Computed values

Si2N2O, primary knock-on oxygen atom, sinoite structure, axes c < b < a, PKA bonded to 2 Si, 200-atom supercell, 0 K, recoil about 3° off [100] and 18° from the nearest bond direction, impact parameter 0.5 Å to the Si atom 1.6 Å ahead, single trajectory at 35.7 eV PKA energy / r2SCAN molecular dynamics / kinetic energy of the struck atom (at 2.71 fs) 23.21 eV / kinetic energy of the struck atom (at 3.84 fs) 11.71 eV / kinetic energy of the struck atom (at 5.9 fs) 7.69 eV / kinetic energy of the struck atom (at 8.6 fs) 9.41 eV / kinetic energy of the struck atom (at 12.56 fs) 7.94 eV / kinetic energy of the struck atom (at 19.15 fs) 7.18 eV
Sb2Te3, primary knock-on tellurium atom, tetradymite structure, PKA bonded to 6 Sb, 140-atom supercell at 0 K, r2SCAN+rVV10 lattice constants, recoil direction [0.61 -1 0.39 -0.08], 37° off the nearest bond direction, impact parameter 1.6 Å to the Te atom 4.0 Å ahead, single trajectory at a PKA energy of 20.6 eV / r2SCAN molecular dynamics / kinetic energy of the struck atom (at 78.21 fs) 3.84 eV / kinetic energy of the struck atom (at 117.59 fs) 0.23 eV / kinetic energy of the struck atom (at 179.64 fs) 0.42 eV / kinetic energy of the struck atom (at 262.14 fs) 0.60 eV / kinetic energy of the struck atom (at 397.14 fs) 0.15 eV / kinetic energy of the struck atom (at 592.14 fs) 0.85 eV
WSe2, primary knock-on tungsten atom, 2H polytype, 6-fold Se-coordinated, 150-atom supercell at 0 K, r2SCAN+rVV10 lattice constants, recoil along [-1 0.5 0.5 0.29], 24° from the nearest bond direction, impact parameter 1.0 Å to the Se atom 2.3 Å ahead, single trajectory at a 35.7 eV recoil / r2SCAN molecular dynamics / kinetic energy of the struck atom (at 1056.88 fs) 0.22 eV / kinetic energy of the struck atom (at 1589.38 fs) 0.18 eV
HfO2, primary knock-on hafnium atom, monoclinic baddeleyite, a < b < c, β = 99°, bonded to 7 O, 192-atom supercell at 0 K, recoil about 3° off a bond axis, pointing away from that neighbour, 16° from pointing at a bonded neighbour, 68° from the c axis, impact parameter 0.6 Å to the O atom 2.1 Å ahead, single trajectory at 61.6 eV recoil energy / r2SCAN molecular dynamics / kinetic energy of the struck atom (at 92.54 fs) 3.59 eV / kinetic energy of the struck atom (at 139.33 fs) 0.82 eV / kinetic energy of the struck atom (at 206.21 fs) 0.61 eV / kinetic energy of the struck atom (at 310.59 fs) 0.19 eV / kinetic energy of the struck atom (at 464.34 fs) 0.96 eV / kinetic energy of the struck atom (at 696.83 fs) 0.33 eV
AlF3, primary knock-on aluminum atom, α-AlF3, 6 F neighbours, 176-atom supercell at 0 K, PKA direction [-0.73 1 -0.27 0.68], 43° from the closest bond direction, impact parameter 0.8 Å with the F atom 3.6 Å ahead, single trajectory at E_PKA = 29.7 eV / r2SCAN molecular dynamics / kinetic energy of the struck atom (at 3.86 fs) 25.61 eV / kinetic energy of the struck atom (at 5.43 fs) 22.07 eV / kinetic energy of the struck atom (at 7.07 fs) 18.53 eV / kinetic energy of the struck atom (at 10.74 fs) 14.09 eV / kinetic energy of the struck atom (at 16.18 fs) 10.99 eV / kinetic energy of the struck atom (at 23.73 fs) 5.50 eV
GaN [P63mc], primary knock-on gallium atom, WZ, PKA coordinated by 4 N, 192 atoms, 0 K, recoil ≈3° off a bond axis and toward that neighbor, 3° to a PKA→bonded neighbor vector, 108° to c, impact parameter b = 0.1 Å for N 1.9 Å downrange, single run, E_PKA = 27.1 eV / r2SCAN molecular dynamics / kinetic energy of the struck atom (at 5.2 fs) 23.77 eV / kinetic energy of the struck atom (at 7.81 fs) 18.48 eV / kinetic energy of the struck atom (at 11.68 fs) 10.91 eV / kinetic energy of the struck atom (at 17.33 fs) 6.83 eV / kinetic energy of the struck atom (at 26.34 fs) 4.08 eV / kinetic energy of the struck atom (at 39.35 fs) 1.59 eV
InGaZnO4, recoiling O atom, layered, Ga/Zn-ordered structure, axes b < a < c, bonded to 2 Ga and 2 Zn, 182-atom cell at 0 K, kicked along [-0.03 -1 -0.16], 44° from pointing at a bonded neighbour, on a line that passes 0.7 Å from the Ga atom 3.9 Å ahead, one trajectory after a recoil of 17.2 eV / r2SCAN molecular dynamics (remark: may be off, as a trajectory didn't conserve energy well) / kinetic energy of the struck atom (at 28.67 fs) 3.50 eV / kinetic energy of the struck atom (at 43.31 fs) 0.90 eV / kinetic energy of the struck atom (at 64.56 fs) 0.53 eV / kinetic energy of the struck atom (at 94.89 fs) 0.24 eV / kinetic energy of the struck atom (at 138.84 fs) 0.04 eV / kinetic energy of the struck atom (at 209.36 fs) 0.30 eV